Task: estimate the r2SCAN result for a (100)-oriented surface of monoclinic CoGeNiSi in P2_1 (film 13.5 angstroms in thickness).
Answer: density of states within about 0.2 eV of the Fermi level 0.505 states/eV per atom